First-principles data

Formula  Space group  System  Functional  Result
NdOBr  Cmme  +1.5% uniaxial strain along [100]  DFT (PBEsol)  maximum first-shell bond length around oxygen 2.318 angstrom; mean strain normal to the load axis -0.958 %
V7Ir3Pt18  P-3m1, #164  -  DFT (PBE)  largest local magnetic moment (spin contribution) 1.450 μ_B